Simulation summary

PET-MAD-S 1.6 (machine-learned potential) gives Ba6Bi3N2 (#139) (uniaxial [110] strain of -1%) an atomic volume of 37.3 A^3/atom.
DFT-r2SCAN predicts that VMn2GaO6 (R3) (+1.6% biaxial strain in the (0001) plane) has an atomic volume of 10.3 A^3/atom.
PBEsol+D3 predicts that In7GaTe3Se5 (#156) (+1.5% (0001) biaxial strain) (remark: doubtful: the gap is so narrow that the bands may be crossed or inverted) has a calculated energy gap of 0.08 eV.
DFT-HSE06 gives Al5GaPBi2Sb3 (Cm) a calculated energy gap of 0.77 eV.
DFT-PBEsol gives HfZr3O8 (#1) (+0.75% (001) biaxial strain) an electron effective mass of 1.75 mₑ.
WC predicts that KAuSe (#63) has a calculated energy gap of 1.78 eV.
DFT-r2SCAN predicts that TiVWCo9 (#160) (-3.6% (11-20) biaxial strain) has a strain perpendicular to the (11-20) plane of 3.137 %.
DFT (LDA) predicts that BaPt2B2 (#139) has a D(E) averaged from about 0.2 eV below to about 0.2 eV above E_F of 0.297 states/eV per atom.
HSE06+D3 predicts that ScSiS3 (#148) (constrained to the ScSiSe3 lattice) has a calculated energy gap of 2.22 eV.
DFT-r2SCAN gives Rb4HClBr2 (#10) (remark: doubtful) an electron effective mass of 1.36 mₑ.
optB86b-vdW predicts that CsSnI2Br perovskite (#123) has a m_h* (harmonic average over directions) of 0.045 mₑ.
SCAN+rVV10 predicts that Y2Ag (#189) (at p = 2 GPa) has a D(E) averaged from about 0.2 eV below to about 0.2 eV above E_F of 0.638 states/eV per atom.
AM05 gives Zr2BiAs (#166) a θ_D from the mean sound velocity of 287.2 K.
DFT-r2SCAN gives Hg2Al2SeTe3 (#5) a D(E) averaged from about 0.2 eV below to about 0.2 eV above E_F of 0.410 states/eV per atom.
DFT-HSE06 gives Ni2Fe3Co2 (#44) a D(E) averaged from about 0.2 eV below to about 0.2 eV above E_F of 0.350 states/eV per atom, a spin polarization near E_F of -37.75 % and a largest local spin magnetic moment μ_spin of 3.188 μ_B.
DFT-r2SCAN predicts that NiAs-type ZrTe (P63/mmc) (remark: doubtful) has a mean carrier speed at the Fermi energy of 3.461 10⁵ m/s.